r2SCAN meta-GGA run on Ba5Si2Sb (space group I4/mcm) finished: electrons per atom (filled shells, Sb 5p) = 4.9, band centre from the Fermi level (filled shells, Sb 5p) = -2.15 eV
r²SCAN with hybrid band edges run on amorphous Sr0.7Hf0.3O1.3 on GaN (remark: a learned potential made the glass; this method missed its lab check) finished: hole barrier = 0.265 eV
r²SCAN with HSE06 band edges run on LaAuO (space group P4/nmm), substitutional F impurity at the O site (F_{O}), growth conditions giving the lowest defect formation energy (remark: further charges may be stable; The perfect crystal gains by a distortion that a defect or a carrier set off in another calculation, so it is probably unstable at 0 K, and these numbers are for the undistorted form; Its formation energy is below zero at every Fermi level, so either the crystal takes up this defect in bulk, or a competing phase that would limit it isn't listed) finished: formation energy with Fermi level in mid gap = -0.39 eV
r2SCAN meta-GGA run on InP–a-Sr0.8Si0.2O1.2 interface (remark: a learned potential made the glass; this method failed its lab check) finished: insulator density = 4.058 g/cm³, insulator's optical permittivity = 2.974
r2SCAN meta-GGA run on CePt4P2 (space group Pnma) finished: lowest plasmon = 15.87 eV, width of hyperbolic range = 0.07 eV
r²SCAN+SOC run on CsSnPS4 (space group Pnma) finished: undoped Seebeck coefficient with scattering by density of states (900 K) = -9 μV/K
r²SCAN+SOC run on Fe2Ni (space group Cmcm) finished: magnetic anisotropy constant = 0.97 MJ/m³, magnetic anisotropy energy = 0.070 meV per magnetic atom, magnetic anisotropy field = 1.1 T, magnetic hardness parameter = 0.50, bound on the energy product = 956 kJ/m³
r2SCAN meta-GGA run on Ti4Au2CN (space group P-3m1), 197Au Mössbauer spectrum finished: quadrupole splitting (Au) = -3.90 mm/s, field gradient Vzz (Au) = -36.7 ×10²¹ V/m², field gradient's asymmetry (Au) = 0.00
r²SCAN+U shifted to the HSE06 gap run on RbCeCr2O8 (space group C2/m) finished: refractive index at 589 nm (along b) = 1.80, refractive index at 589 nm (perpendicular to the bc plane) = 1.96, refractive index at 589 nm (along c) = 2.19
r2SCAN meta-GGA run on Fr2YbAgF6 (space group Fm-3m) finished: nearest neighbours (Yb–F) = 2.15 Å, nearest neighbours (Ag–F) = 2.47 Å, nearest neighbours (Fr–F) = 3.27 Å
r2SCAN meta-GGA run on LaPtGe3 (space group P2/m) finished: field gradient Vzz (Pt) = -11.6 ×10²¹ V/m², field gradient's asymmetry (Pt) = 0.05
r2SCAN meta-GGA run on Sr6Mg2In (space group Fmmm) finished: quadrupole coupling size (In) = 12.8 MHz, highest NQR line (In) = 2.12 MHz
r²SCAN+rVV10 shifted to the HSE06 gap run on C10H15ClN4OSZn (space group P-1) finished: Abbe number = 4.7
HSE06 hybrid DFT run on a-O60La20Al20, substitutional Se impurity at the Al site (Se_{Al}), site-averaged (remark: this method missed its lab check; a learned potential made the glass; only 1 of 6 sites gave a value) finished: vertical level above valence band (charge +2 to +3) = -0.66 eV, vertical level below conduction band (charge +2 to +3) = 6.04 eV
r2SCAN meta-GGA run on Y6Co2Pd (space group Immm) finished: Curie Weiss temperature = 325 K, magnon bandwidth = 625 meV
r2SCAN meta-GGA run on SrMgPt2Zn2 (space group P-3m1) finished: field gradient Vzz (Pt) = 9.85 ×10²¹ V/m², field gradient's asymmetry (Pt) = 0.00